- Ba₃V₂O₇ in I4/mmm: hybrid DFT (HSE06) maximum local moment m_max 0.75 μ_B, net magnetization 0.00 T, E(lowest non-FM order) − E(FM) -44 meV per magnetic atom
- HgC₄N₂H₁₄Cl₄(001) surface in P2₁/c: band alignment in G0W0 (on r2SCAN's bands) G0W0 ionization potential 8.10 eV, E_vac − E_CBM (G0W0, most stable face) 3.65 eV